DFT results

[r2SCAN+rVV10] bare Ir(111), surface Ir atom (bonded to H and 9 Ir; level with the adsorbate-free surface's top heavy atom; one of 5 alike) beside reacted H2Se (split into Se (on Ir) and 2 × H (on Ir)), coverage 0.98 per nm² (remark: other products may be lower): bond length Ir-H = 1.87 Å, shortest bond length Ir-Ir = 2.67 Å, longest bond length Ir-Ir = 2.77 Å